Cd₂AgInS₄ (space group Cm) by SCAN0 → calculated band gap 2.06 eV
Li₂CsCl₃ (space group Immm) by HSE06 → calculated band gap 6.66 eV
Cs₂MgCdP₂ (space group P4̄m2) by r²SCAN → calculated band gap 1.21 eV
In₂AlP₃ (space group P3m1) by PBEsol → calculated band gap 1.16 eV
Ag2SiS3 (space group P21/c) by r²SCAN → calculated band gap 1.85 eV
Be₃Zn₃S₅Se (space group P3m1), -2% (0001) biaxial strain by HSE06 → calculated band gap 2.74 eV
Ga5As4Sb (space group R3m), on the lattice of In5As4Sb by HSE06 → calculated band gap 0.00 eV
Ti₂VCN₂ (space group I4/mmm) by LDA → calculated band gap 0.00 eV
PbCd₄Se₅ (space group Imm2), +5.4% shear, axes [100] and [010] by DD-RSH-CAM+SOC → calculated band gap 2.13 eV
SrAgAsO₄ (space group Cmcm) by HSE06 → calculated band gap 3.12 eV
NiAlF₆ (space group C2/m), lattice parameters set to PtAlF₆ values by r²SCAN → calculated band gap 1.00 eV
ordered WS₁.₅Te₀.₅ (space group P3m1) by HSE06+D3(BJ) → calculated band gap 0.84 eV
Rh₂PdAuNi₄Ge₄ (space group I4mm) by r²SCAN → calculated band gap 0.00 eV
AlPOTeSe₂ (space group P1) by r²SCAN → calculated band gap 1.66 eV
Pd6Cu2AuZn3 (space group Cmmm) by LDA → calculated band gap 0.00 eV
L12 AuNi₃ by MS-B86bl → calculated band gap 0.00 eV